First-principles data

TaNbVN3 (space group R3), Mo substituting for Ta, 1 in 4 by r²SCAN → substitution energy 1.42 eV
Na2CuP (space group Cmcm), C substituting for P, 1 in 8 by MACE-MPA-0 (machine-learned potential) → substitution energy 3.99 eV
ordered Hf0.25Zr0.75O2 (space group No. 121), F_{O} center (next to 1 Hf and 1 Zr), 1/16 substitution by revPBE (remark: doubtful: it includes the strain energy of another functional's geometry) → substitution energy 0.75 eV
CoNiSi2 (space group No. 47), Pt_{Co} center, 1-in-8 doping, with -3.6% equibiaxial strain parallel to (100) by GGA-PBEsol → substitution energy 1.03 eV
Hf2SSe3 (space group P-3m1), P substituting for S, 1 in 6 by PBE+D3(BJ) → substitution energy 2.40 eV
Al2CS (space group No. 156), Sn_{Al} center (4-fold site), 1/18 substitution by PBE+D3 (remark: doubtful: it includes the strain energy of another functional's geometry) → substitution energy 3.46 eV
ordered InP0.75As0.25 (space group No. 1), Pb_{In} center (site 1 of 4), 1/16 substitution by SevenNet-l3i5 (machine-learned potential) → substitution energy 0.83 eV
Al4As3P (space group P-43m), Zn substituting for Al, 1 in 16 by SevenNet-0+D3(BJ) (machine-learned potential) → substitution energy 0.56 eV
KAlTe2 (space group I4/mcm), Ge substituting for Al, under -2% of biaxial strain in the (001) plane, 1 in 8 by PBE+D3 (remark: doubtful: it includes the strain energy of another functional's geometry) → substitution energy 1.57 eV
Sn2S2SeTe (space group No. 1), As_{S} center (site 4 of 4), 1/8 substitution by MACE-MPA-0 (machine-learned potential) (remark: doubtful: it includes the strain energy of another functional's geometry) → substitution energy 1.30 eV
Ga3Al3P4Sb2 (space group No. 25), Sn_{Sb} center (next to 4 Ga), 1/4 substitution by AM05 (remark: doubtful: it includes the strain energy of another functional's geometry) → substitution energy 0.71 eV
delta-titanium dihydride, Mn_{Ti} center, 1/8 substitution by TPSS (remark: doubtful: it includes the strain energy of another functional's geometry) → substitution energy 1.75 eV
HfSiO4 (space group I41/amd), Bi substituting for Hf, 1 in 6 by MACE-MPA-0 (machine-learned potential) → substitution energy 8.75 eV
Cd3SSe2 (space group No. 8), As_{S} center (site 1 of 2), 1/6 substitution by GGA-PBEsol (remark: doubtful) → substitution energy 2.21 eV
HfOs (space group No. 166), Zr_{Hf} center, 1-in-16 doping, with +2% equibiaxial strain parallel to (111) by AM05 (remark: doubtful: it includes the strain energy of another functional's geometry) → substitution energy 0.24 eV
SnC (space group P3m1), Ga substituting for Sn (site 1 of 5), 1 in 15 by GGA-PBEsol → substitution energy 0.27 eV